Simulation summary

Calculations on GaSi3C3N (space group C2221) with DFT-r2SCAN yield an average volume per atom of 10.5 Å^3/atom.
Calculations on Ti6Sn2N (space group Fm-3m) with DFT-r2SCAN yield an average volume per atom of 16.1 Å^3/atom.
Calculations on Zr3TiIn4Si6Te2 (space group P21/m) with r²SCAN+rVV10 yield a bulk modulus B0 of 71 GPa.
With DFT-r2SCAN, we obtain for ErScS3 (space group Pnma) (remark: 4f moments left out) a net spin moment of 0.00 μ_B/atom.
With DFT-r2SCAN, we obtain for Ba8RuTa15O48 (space group P312) a shear modulus G of 39 GPa and a Young's modulus E of 103 GPa.
Calculations on the (201) facet of Sr2TiGeO6 (space group P4/mmm) with DFT-r2SCAN yield a surface energy γ of 1.26 J m⁻².
Calculations on ZrTiSi4 (space group Amm2) with DFT-r2SCAN yield a net spin moment of 0.00 μ_B/atom.
With DFT-r2SCAN, we obtain for GdSi62P (space group R3m) an E_f of 0.02 eV atom⁻¹.
Calculations on Pt3B (space group P6322) with RPBE (remark: on (11−20)) yield a Cdl (RPBE) of 14.1 μF/cm² and a zero-charge potential calculated with the RPBE functional of 0.68 V.
Calculations on In3AsSe3 (space group Pmm2) with DFT-HSE06 yield a calculated band gap Eg of 1.01 eV.
Calculations on HfAuIn (space group F-43m) with DFT (LDA) yield a net spin moment of 0.00 μ_B/atom.
With DFT-r2SCAN, we obtain for Zr13Nb3N16 (space group P-6m2) an average volume per atom of 11.8 Å^3/atom.
Calculations on SrSnN2 (space group I-42d) with DFT-HSE06 yield a Nv*K* for holes (HSE06) of 1.7, a hole mass mh along the lowest-mass direction with the HSE06 hybrid functional of 0.44 m₀, a HSE06 hole effective mass along the heaviest direction of 2.30 m₀, a minimum same-k energy spacing between the topmost valence band and the next near the valence band maximum in HSE06 of 0.58 eV, an assured valence-band Fermi surface complexity factor Nv*K* from HSE06 of 1.7 and an assured valence-band density of states effective mass at the HSE06 level of 1.33 m₀.
Calculations on SrBe4O5 (space group C2) with DFT-r2SCAN yield an E_f of -2.96 eV atom⁻¹.
Calculations on SrMgB2O5 (space group Pbca) with DFT-r2SCAN yield an E_f of -2.95 eV atom⁻¹.
With DFT-HSE06, we obtain for M'-GdTaO4 a calculated band gap Eg of 5.71 eV.
With DFT-r2SCAN, we obtain for Ca9CdO10 (space group Cmmm) a bulk modulus B0 of 119 GPa.
With DFT-r2SCAN, we obtain for the (010) facet of YPbGe (space group Cmcm) a work function φ of 3.93 eV.
With r²SCANh, we obtain for LiCa6Cu5BiP5 (space group P-62m) an E_f of -0.96 eV atom⁻¹.
Calculations on Cs4Cu2Mg2Ga2Se5S3 (space group C2) with HSEsol yield an average volume per atom of 26.3 Å^3/atom.
With r²SCAN, against HSE06's band edges, we obtain for interstitial H in Hf2WO6F2 (space group Cmm2) a donor level below the CBM of 1.27 eV, a min(ET − EV, EC − ET) for the deepest defect level of 1.27 eV and a formation energy of H_i⁺ at the VBM relative to H2 gas of -1.96 eV.
With r²SCAN+rVV10, we obtain for Mg3HfBe2B26 (space group C2) an average volume per atom of 8.3 Å^3/atom.
With DFT-HSE06, we obtain for Ni6Ga2O9 (space group P-31m) an E_f of -1.57 eV atom⁻¹.
Calculations on LaReIrSi2 (space group I-4m2) with DFT-r2SCAN yield a bulk modulus B0 of 136 GPa.